Formula & Symmetry & Case & observed & Functional & Remark & Result \\
\hline
monoclinic La3Pt4Ge2(010) surface & C2/m, No. 12 & film 6.5 angstroms in thickness & - & r²SCAN & doubtful: it includes the strain energy of another functional's geometry & surface energy σ 1.29 J/m² \\
trigonal VW2TaS8 & P3m1, No. 156 & neutral S vacancy (site 2 of 8), cell size N_atoms = 36 & - & r2SCAN+D3(BJ) & - & N(E) within ~0.4 eV of EF 0.262 states/eV per atom; highest spin moment of any atom 0.337 μ_B \\
monoclinic Sn4Hg2SeS2Te3 & Pm, No. 6 & - & - & PET-MAD-S 1.6 (machine-learned potential) & - & aggregate shear-wave velocity VS 1.376 km s⁻¹; elastic Debye temperature θD 147.1 K \\
hexagonal SrRh6SiAs3 & P-6m2, No. 187 & neutral Si on the As site, supercell size: 33 atoms, reference: pure elements & - & GGA-PBEsol & - & formation energy -0.57 eV \\
orthorhombic Tl3FeCl5 & Fmmm, No. 69 & neutral Tl vacancy (9-fold site), cell size N_atoms = 36 & - & r²SCAN & - & net spin magnetic moment per cell 17 μ_B; highest spin moment of any atom 3.596 μ_B \\
monoclinic RbMn3Cr2S8 & C2/m, No. 12 & - & - & HSE & doubtful: the run may have ended in a false, metastable or unconverged electronic or spin state & highest spin moment of any atom 3.812 μ_B \\
monoclinic B4PAs2Sb & Cm, No. 8 & S at the As position (site 1 of 2), 1 of 12 replaced & - & vdW-DF3-opt2 & - & ΔE_sub 1.13 eV \\
orthorhombic SrMg2Ag & Cmcm, No. 63 & - & - & PET-OMAD-S (machine-learned potential) & - & incompressibility 32 GPa \\
SrAs & P-6m2 & - & - & GGA-PBEsol & doubtful & N(E) within ~0.2 eV of EF 0.061 states/eV per atom \\
C40 titanium disilicide(0001) surface & P6222, No. 180 & film 6.5 angstroms in thickness & bulk TiSi2 (face-centred orthorhombic, Fddd): band gap = 0 eV (a metal, no gap) & HSE03 & - & calculated bandgap energy 0.00 eV \\
monoclinic La5Pt2 & C2/c, No. 15 & - & - & PET-OMAD-S (machine-learned potential) & - & G_VRH 14.45 GPa; isotropic Young's modulus in the Voigt–Reuss–Hill (VRH) scheme 39.71 GPa; Hill-averaged Poisson ratio 0.374; polycrystalline longitudinal elastic wave velocity vl 2.823 km s⁻¹; aggregate shear-wave velocity VS 1.266 km s⁻¹; elastic Debye temperature θD 139.1 K \\
La4BiAs2Te & P2/m & neutral As vacancy (site 1 of 2), 32-atom cell & - & GGA-PBEsol & - & N(E) within ~0.4 eV of EF 0.445 states/eV per atom \\
rhombohedral PtAuAg2 & R-3m, No. 166 & - & - & r²SCAN & - & atomic volume 16.7 Å3/atom \\
γ-nickel(II) orthosilicate & - & Se at the Ni position, 1 of 8 replaced & - & HSE & - & calculated maximum gap around the Fermi energy 2.849 eV; calculated HOMO-LUMO gap 2.849 eV; net spin magnetic moment per cell 14 μ_B; highest spin moment of any atom 1.758 μ_B \\
trigonal Rh2Co3Ni(11-20) surface & P3m1, No. 156 & film 5.1 angstroms in thickness & - & GGA-PBEsol & - & N(E) within ~0.2 eV of EF 1.509 states/eV per atom; spin polarization ratio near the Fermi energy -40.86 %; highest spin moment of any atom 1.976 μ_B \\
tetragonal ScIrAu2 & P4/mmm, No. 123 & neutral Sc vacancy, cell size N_atoms = 32 & - & HSE & - & N(E) within ~0.4 eV of EF 0.275 states/eV per atom \\